DFT results

amorphous In-Ga-Zn oxide (In:Ga:Zn = 1:3:2), Zn atom (with a share of the trapped electrons; neighbours O at 1.94 and 1.98 Å; nearest metal Zn at 2.43 Å; 3.74 Å from the defect) at an O vacancy holding one H (charge -1; as H on metal; the missing O was bonded to 2 Ga and 2 Zn; nearest metals Ga at 1.8 Å, Zn at 2.2 Å, Ga at 2.4 Å, Zn at 3.3 Å and Ga at 3.6 Å); r²SCAN (remark: a learned potential made the glass; metals trap two of the electrons, and in HSE06 such forms are almost never as stable as charge +1); n_s(defect) − n_s(no defect) within the same atom's sphere: 0.21
a-In–Ga–Zn–O with cation ratio In:Ga:Zn = 1:4:1, Ga atom (with a share of the trapped electrons; neighbours O at 1.96, 1.96 and 1.96 Å; nearest metal In at 2.67 Å; 1.53 Å from the defect) at an O vacancy with one H 2.0 Å away (charge -1; as H on metal; the missing O was bonded to 1 In and 2 Ga; the metals nearest to the vacant site are Ga at 1.5 Å, In at 1.6 Å, Ga at 2.3 Å, Ga at 3.3 Å and Zn at 3.6 Å); r²SCAN (remark: a learned potential made the glass; metals trap two of the electrons, and in HSE06 such forms are almost never as stable as charge +1); n_s(defect) − n_s(no defect) within the same atom's sphere: 0.12
amorphous In-Ga oxide (In:Ga = 1:1), Ga atom (with a share of the trapped electrons; neighbours O at 1.90, 1.90 and 2.00 Å; nearest metal Ga at 2.55 Å; 1.46 Å from the defect) at an O vacancy (charge 0; the missing O was bonded to 1 In and 2 Ga; nearest metals Ga at 1.5 Å, Ga at 1.7 Å, In at 2.3 Å, In at 3.5 Å and In at 3.6 Å); r²SCAN (remark: a learned potential made the glass); n_s(defect) − n_s(no defect) within the same atom's sphere: 0.08
a-In–Ga–Zn–O with cation ratio In:Ga:Zn = 3:1:1, Ga atom (with a share of the trapped electrons; neighbours O at 1.88, 1.90 and 1.96 Å; nearest metal In at 2.71 Å; 1.75 Å from the defect) at an O vacancy with one H 2.7 Å away (charge -1; as H on metal; the missing O was bonded to 2 In and 1 Ga; the metals nearest to the vacant site are In at 1.5 Å, Ga at 1.7 Å, In at 2.9 Å, Zn at 3.2 Å and In at 3.3 Å); r²SCAN (remark: a learned potential made the glass; metals trap two of the electrons, and in HSE06 such forms are almost never as stable as charge +1; includes a lasting rearrangement of the glass); n_s(defect) − n_s(no defect) within the same atom's sphere: 0.07